We ran N12 on Sn on the Cr site (Sn_Cr) in Cu3Au-type Pt₃Cr (1 out of 8) (remark: doubtful) and found that its net spin moment of the cell is 19.04 μB.
We ran DFT-LDA on Ge on the Ag site (Ge_Ag) in α-silver gallium oxide (1 out of 7) (remark: doubtful) and found that its net spin moment of the cell is 0.440 μB and its largest spin moment on one atom is 0.054 μB.
When the neutral Te vacancy (V_Te) in ordered HfS₀.₅Se₁.₂₅Te₀.₂₅ [Pm] (supercell of 48 atoms) is calculated with GGA-PBEsol (remark: doubtful), the net spin moment of the cell is 0.000 μB.
We ran r2SCAN meta-GGA on a neutral As self-interstitial (Asᵢ) in Ga₉NAs₈ [P31m] (supercell of 36 atoms) and found that its net spin moment of the cell is 1 μB and its largest spin moment on one atom is 0.159 μB.
We ran GGA-PBEsol on the neutral Sc vacancy (V_Sc) in CrSc₂SbO₈ [Cmmm] (supercell of 24 atoms) (remark: doubtful) and found that its net spin moment of the cell is 0.000 μB and its largest spin moment on one atom is 0.000 μB.
When a neutral O vacancy (next to 2 Cr and 4 Mg) in Mg6CrNiO8 [P4/mmm] (32-atom cell) is calculated with HSE12, the net spin moment of the cell is 11.33 μB and the largest spin moment on one atom is 3.266 μB.
We ran HSE06 hybrid DFT on Sn substituting for V in Sr3V2O8 [R-3m] (12.5% Sn) and found that its net spin moment of the cell is 1 μB.
We ran r2SCAN meta-GGA on Cd on the In site (Cd_In) in InZnNO [Pmc2₁] (1 out of 8) (remark: doubtful: the moment doesn't fit the electron count, so bands are partly filled on this k-mesh) and found that its net spin moment of the cell is 0.775 μB and its largest spin moment on one atom is 0.167 μB.